Simulation summary

Crystal, Symmetry, Case, Functional, Remark, Result
gaseous propane (C3H8), -, "C atom (bonded to 2 H and 2 C), isolated molecule", all-electron r²SCAN ΔSCF on r²SCAN+rVV10 geometries, -, ΔBE(C 1s) vs. gas-phase CH4 (reference C bonded to 4 H) -0.18 eV
amorphous In-Ga-Zn-O (In:Ga:Zn = 2:3:1), -, "O atom (neighbours Ga at 1.81 Å (which has 4 O), Ga at 1.92 Å (5 O), In at 2.12 Å (6 O)), no defects, quench #1, broadening = 1 eV, energy calibrated to expt. ZnO peak", r²SCAN with half a core hole, not checked against measurements; a learned potential made the glass, O K-edge σ_abs at peak 1 of 2 1.18 Mb; O K-edge XAS peak cross-section (peak 2 of 2) 0.45 Mb
an adlayer of CN on Al/Ru-terminated RuAl(110), -, 1.01 nm² cell, rev-vdW-DF2, -, work function for an areal density of 5.9 adsorbates per nm² 6.45 eV; mean atoms-in-molecules (Bader) net charge per adsorbate at 5.9 per square nanometre -0.87 e; work function for an areal density of 7.9 adsorbates per nm² 5.90 eV; mean atoms-in-molecules (Bader) net charge per adsorbate at 7.9 per square nanometre -0.99 e; work function for an areal density of 9.9 adsorbates per nm² 7.57 eV; mean atoms-in-molecules (Bader) net charge per adsorbate at 9.9 per square nanometre -0.74 e
hexagonal BN, -, "N_B–Al_B complex, at the measured lattice, charge -1, spin 1/2, about C1 symmetry, nucleus: Al with 3 N at 1.80 Å, part of the defect, 2.41 Å from the atom with the most spin", HSE06 hybrid DFT, "this charge is never the stable one; a lower, rearranged state exists; the isotropic part lacks core polarization", smallest-magnitude principal value of the ²⁷Al hyperfine tensor 375 MHz; intermediate-magnitude principal value of the ²⁷Al hyperfine tensor 377 MHz; largest-magnitude principal component of A(²⁷Al) 464 MHz
MgAl2O4 spinel, Fd-3m, "vanadium (V, which isn't a vacancy) on Mg's site, with the pure elements as reservoirs", r²SCAN with HSE06 band edges, not checked against measurements, formation energy for E_F in the middle of the band gap 1.49 eV; favored charge state for the Fermi level at the gap center 1 e
the reaction Si2H6* → SiH3SiH2* + H* on Ir(111) precovered with 2.5 Me-amd per nm², -, "1.61 nm² cell, Me-amd: N,N'-dimethylacetamidinate", harmonic transition-state theory on r²SCAN+rVV10//rev-vdW-DF2, the same calculation in rev-vdW-DF2 missed its lab check on clean surfaces' barriers; a bond is so stretched that an adsorbate may be little more than its pieces; the saddle is mainly another motion than the bond's breaking; further bonds break past the saddle, "common logarithm of the rate constant of the back reaction in s⁻¹ per site, at 300 °C and unit coverages -10.9"
o-HfO2, No. 29, "H_i–Ti_Hf complex, q = -2, S = 1/2, approximately C1 symmetry", PBEsol on HSE06 geometries, the electron may be partly the host's own, total net spin on hydrogen atoms 0.01 electrons; total net spin on hafnium atoms 0.04 electrons; total net spin on oxygen atoms 0.08 electrons; total net spin on titanium atoms 0.87 electrons
H interstitial near where SiO2 meets the (1-100) face of GaN, -, "host a-SiO2, depth from interface 1: 0.1 Å, bonded neighbors: 1 O at q = +1, 1 Si at q = -1", r2SCAN meta-GGA, "one site in one model; a metastable level in HSE06; the H stays a proton, with its electrons on the stack's own atoms; the same calculation in HSE06 missed its lab check", (0/-1) charge transition level above the VBM of GaN 1.87 eV
reaction Mo((CH3)3CN)2(N(CH3)2)2* + H* → Mo((CH3)3CN)2(N(CH3)2)* + HN(CH3)2* on Mo(321) precovered with 7.8 H per nm², -, lateral cell area: 1.67 nm², r²SCAN+rVV10//rev-vdW-DF2, "the same calculation in rev-vdW-DF2 missed its lab check on clean surfaces' barriers; the barrier may be too low, as DFT didn't follow the whole path; DFT didn't follow the whole path", activation barrier from reactants adsorbed at infinite separation 1.55 eV
reaction Rh(C2H4)2(acac)* + O* → Rh(CH3C(O)CHC(CH2)O)(C2H4)2* + OH* on Rh(211) precovered with 7.9 O per nm², -, "1.78 nm² cell, acac: acetylacetonate", harmonic transition-state theory on r²SCAN+rVV10//rev-vdW-DF2, "the same calculation in rev-vdW-DF2 missed its lab check on clean surfaces' barriers; the surface itself rearranges; the layer rearranges into a higher form than its reference, and a lower one may exist; the barrier may be too high, as the path starts above the reactants' lowest state; the slab's lower magnetic state isn't used; may be too fast, as any rise to the separated fragments isn't counted", "200 °C forward rate constant per site at unit coverages, log10(k/s⁻¹) 2.6; 300 °C forward rate constant per site at unit coverages, log10(k/s⁻¹) 4.2; 400 °C forward rate constant per site at unit coverages, log10(k/s⁻¹) 5.3"
CH3/Ru(10-15) with 1.8 preadsorbed C6H5C2H5 per nm², -, "1.69 nm² cell, PhEt: ethylbenzene", optB88-vdW//rev-vdW-DF2, the same calculation in rev-vdW-DF2 missed its lab check on clean surfaces, "surface binding energy of the adsorbate, E_b (negative if bound) -2.32 eV"
MoCl5 adsorbed on fluorinated bixbyite In2O3(111) with 3.4 bridging F per nm², -, 0.56 intact molecules per nm², r²SCAN+rVV10, "at best metastable, as a reacted form is lower in r2SCAN+rVV10; a bond of the surface opens", "surface deformation energy 2.61 eV; deformation energy of the adsorbate 1.75 eV; adsorbate-surface interaction energy E_int at the adsorbed geometry -6.75 eV; ΔE_c,nl on adsorption (nonlocal dispersion term) -0.62 eV; ΔZPE_ads 0.04 eV; top harmonic vibrational wavenumber of the adsorbate 701 cm-1"